DFT results

compound; symmetry; case; theory; remark; result
the aqueous cleavage of the Si-O bond of Si(CH3)-O at a corner of the cage Si4O6, whose other corners bear H (a cluster model of a low-k organosilicate) by H3PO4; -; 3 further explicit waters, etchant at 1 mol/L, associative path; PBE0-D3(BJ)/SMD//B3LYP-D4; "this method missed its lab check; in ωB97M-V/SMD it lies below a neighboring minimum, so is no barrier from that side"; ΔG‡(TS1) vs. separated reactants (Si–O formation + H transfer, 25 °C) 56.5 kJ/mol
Ge(100)-2×1 with both atoms of every dimer capped by a single H; -; reaction Ge-H* + BCl3 → Ge-BCl2* + HCl (ligand exchange on a hydrogen-ended surface), 1.28 nm² simulation cell; ωB97M-V//r2SCAN+rVV10; not checked against measurements; "energy barrier measured from the adsorbed state 1.54 eV; ETS relative to separated reactants 1.30 eV; Ea,rev (from adsorbed products) 1.04 eV; max(Ej − Ei) over all states i and later states j of the reaction path, including the desorbed state 1.54 eV"
N on O's site in amorphous In-Ga oxide (In:Ga = 3:1); -; charge 0, with N bonded to In at 2.09 Å, In at 2.11 Å, In at 2.13 Å; r²SCAN; a learned potential made the glass; Bader effective charge of that N -1.09 e
Cl on O's site in amorphous InGaZnO4 of low density (4.75 g/cm³); -; mean over sites; HSE06 (relaxed in HSE06); "a learned potential made the glass; not checked against measurements; some of its traps are shallow in r2SCAN, and may ionise in a larger cell"; charge-state transition level (1-/1+) under the CBM -0.01 eV
a 6-atom Mo cluster on β-Si3N4(10-10) with 4.5 NH2 and 4.5 NH per nm²; -; lowest form found, unreacted with the surface; GGA-PBEsol; "the same calculation in r2SCAN+rVV10 missed its lab check; may include a change of the surface itself; a lower flat form between the capping groups may have been missed; rests on an intact structure that is metastable against reacting with the surface; a cluster changed between flat and heaped in this method"; "energy released per atom when isolated adatoms aggregate into the cluster (positive if exothermic) 3.86 eV; energy required to detach a single atom from the cluster onto the bare surface as an isolated adatom 5.33 eV; E_4 + E_2 − EN (adsorbed clusters, N the total number of atoms) 4.87 eV; E_3 + E_3 − EN (adsorbed clusters, N the total number of atoms) 6.29 eV"
α-cristobalite SiO2(101) with 4.9 single silanols per nm²; -; reaction O-H* + Mn(EtCp)2 → O-Mn(EtCp)* + EtCpH (first ligand exchange), 1.63 nm² cell; HSE06-D3(BJ)//r2SCAN+rVV10; not checked against measurements; desorption energy of the gaseous product 1.09 eV
fluorinated monoclinic HfO2(-111), with 18.3 F per nm²; -; reaction Hf* + 4 F* + SiH4(g) → Hf vacancy + HfHF3(g) + SiH3F(g) at a top Hf atom (originally bonded to already come out onto the surface, 6.3 Å from its site, and has 6 F), in a rebuilt form of the surface, 1.31 nm² cell; r2SCAN+rVV10; "this method missed its lab check on which materials etch; the surface has many rebuilt forms, and lower ones may exist; the surface is metastable, as it has a lower form"; ΔE_rxn per atom removed (overall reaction) 3.85 eV
amorphous InGaO_x (In/Ga = 1/5); -; O atom (bonded to 3 Ga at 1.89 to 1.97 Å), quenched structure 1, no defects; LAK on r2SCAN geometries; "such values missed their lab check; a learned potential made the glass"; ¹⁷O quadrupolar coupling constant C_Q 6.86 MHz
HF* dissociation to F* and H* on the Si-terminated Mo3Si(110) surface; -; -; RPBE//rev-vdW-DF2; not checked against measurements; reaction energy with each species adsorbed separately -0.93 eV
dissociation of adsorbed CH3C(CH3)NH into adsorbed CH3C(CH3)N and H on Mo(111); -; -; rev-vdW-DF2; this method missed its lab check; "forward activation barrier from the adsorbed reactant 0.98 eV; energy of the activated complex relative to the reactant in the gas phase -1.11 eV"
CsCl-type RuSi; -; -; r2SCAN + SOC; not checked against measurements; "SF, summed over both spins 16.7 Å⁻²; Fermi velocity averaged over the Fermi surface 11.6 ×10⁵ m/s; electronic density of states at the Fermi energy, N(EF) 0.115 states/(eV atom)"
Al_Te in free-standing monolayer 2H-MoTe2; -; -; HSE; such values missed their lab check; "charge-state transition level (0/1+) referenced to the VBM -0.06 eV; charge-state transition level (0/1+) under the CBM 1.63 eV; Fermi-level position of the +1/0 charge-state transition, with the vacuum level as zero -5.28 eV; charge-state transition level (1-/0) referenced to the VBM 0.65 eV; charge-state transition level (1-/0) under the CBM 0.92 eV; Fermi-level position of the 0/-1 charge-state transition, with the vacuum level as zero -4.56 eV"
amorphous Si2N2O with surface coverages of 1.7 nm⁻² for NH2, 3.4 nm⁻² for OH and 3.4 nm⁻² for NH; -; aniline adsorbed, cell footprint 1.18 nm², gas pressure set to 10 Pa; transition-state theory on rev-vdW-DF2//r2SCAN+rVV10; "not checked against measurements; one patch of a glass that a learned potential made; the slab has a lower form"; base-10 logarithm of the equilibrium fractional coverage of the intact adsorbate at 250 °C, without reactions -6.7
twin boundary on (42-63) in hcp Ru; -; -; RPBE; not checked against measurements; work of separation into two free surfaces 4.18 J/m²
tetragonal SrTiO3; I4/mcm; vacancy of Sr next to interstitial H, charge 0, spin 1/2, about C1 symmetry, nucleus: Ti with 6 O at 1.84 to 2.10 Å, 2.06 Å from the atom with the most spin; r2SCAN on HSE06 geometries; "this charge is never the stable one; some of the distortion may be the host's own; in a test radical the isotropic part was over 25% off the all-electron value"; "A_iso(⁴⁷Ti) 4.70 MHz; A_dip(⁴⁷Ti) (A∥ = A_iso + 2A_dip) -0.21 MHz"
Mo(OH)* decomposition to MoO* + H* over Mo/N-terminated β-Mo2N(001); -; -; harmonic transition-state theory on RPBE//rev-vdW-DF2; -; "log₁₀ of the forward rate constant kf (s⁻¹) at 200 °C -1.9; log₁₀ of the forward rate constant kf (s⁻¹) at 300 °C 0.4; log₁₀ of the forward rate constant kf (s⁻¹) at 400 °C 2.0; log10 of the reverse rate coefficient in s⁻¹ per surface site at 300 °C, for unit coverages of the reacting species -0.7"
bare TiN(100) versus amorphous Si3N4 with 4.3 NH2 and 4.3 NH per nm²; -; "initial uptake of (2,4-dimethylpentadienyl)(ethylcyclopentadienyl)ruthenium after the inhibitor aniline (100 Pa; a layer with a one-molecule gap in each cell wherever it stays), precursor at 10 Pa"; transition-state theory on optB88-vdW//r2SCAN+rVV10 (no better than guessing on published processes); "r2SCAN+rVV10 missed its lab check on sticking probabilities; first steps on ideal surfaces, not a film's selectivity; one patch of a glass that a learned potential made; the slab has a lower form; this approach missed its lab check on selectivity; uptake on Si3N4 may be too low; uptake on TiN(100) is rough"; "log₁₀ of the uptake selectivity ratio, TiN(100) over Si3N4, at 250 °C -25.5; log₁₀ of the uptake selectivity ratio, TiN(100) over Si3N4, at 350 °C -22.4"
α-Al2O3; No. 167; P_O, total magnetization (μB): 1 for q = +2, 0 for q = +1, metastable minimum for q = +1; r²SCAN; "one charge is never the lowest (negative U); such values missed their lab check"; emission FWHM at 0 K for electron capture in charge state +2 0.72 eV
gaseous Ag(Me-amd); -; name: (N,N'-dimethylacetamidinato)silver; ωB97X-D3(BJ); -; "stockholder (Hirshfeld) charge on Ag 0.39 e; Hirshfeld charge on the N,N'-dimethylacetamidinato ligand -0.39 e"
gaseous trimethylamine (NMe3); -; "C atom (bonded to 3 H and N; one of 3 alike), isolated molecular species"; HSE06 ΔSCF on r2SCAN+rVV10 geometries; -; "vacuum-referenced C 1s core-level binding energy calibrated against one experimental peak 291.29 eV; C 1s binding energy shift relative to C bonded to 4 H in gas-phase CH4 0.45 eV"
polar orthorhombic (Pca21) Hf0.5Zr0.5O2 with Ca on 6.25% of the cation sites and compensating vacancies on 3.12% of the O sites; -; (111) thin film under -2% biaxial strain, one quasirandom Hf15Zr15Ca2O62 supercell; r²SCAN; not checked against measurements; "orientationally averaged static dielectric constant, clamped cell 23.3; clamped out-of-plane dielectric constant of the film (static) 25.5; tr(ε∞)/3 4.74; long-axis (a) static dielectric constant, strain-clamped 19.9; ε22(0), electronic plus ionic, at fixed strain 22.7; clamped static relative permittivity along the polar axis c 27.2"
reaction Co(Me-amd)* + H* → Co* + HMe-amd* on Co/Si-terminated CoSi(100); -; HMe-amd: N,N'-dimethylacetamidine, Me-amd: N,N'-dimethylacetamidinate; harmonic transition-state theory on RPBE//rev-vdW-DF2; "the saddle is only one stage's, and another may be higher; DFT didn't follow the whole path"; "log10 k_fwd (s⁻¹ per site, unit coverages) at 200 °C -4.5; log10 k_fwd (s⁻¹ per site, unit coverages) at 300 °C -1.4; log10 k_fwd (s⁻¹ per site, unit coverages) at 400 °C 0.8; log10 of the reverse rate coefficient in s⁻¹ per surface site at 300 °C, for unit coverages of the reacting species 7.4"
reaction in water in which H2O2, acting with HF, oxidizes the Si–Ge bond of SiH2(GeH3)-GeH3 (a molecular model of SiGe); -; 3 additional explicit water molecules, 1 M preassociated etchant, single-step oxidation; LC-ωPBE-D3(BJ)/SMD//B3LYP-D4; this method missed its lab check; "G(reactant complex) − G(separated reactants) at 25 °C 23.0 kJ/mol; Gibbs energy of the transition state relative to the separated reactants (Si-O forms, Ge-O forms, Si-Ge breaks, O-O breaks and 4 H transfers, 25 °C) 153.3 kJ/mol; Gibbs free energy of the product complex relative to the separated reactants at 25 °C -401.5 kJ/mol"
c-BAs; -; Ge_B; r2SCAN with HSE06 band edges; "a further charge may be stable; this method missed its lab check"; "most positive stable charge state 1 e; lower limit of the stable charge states 0.00 e"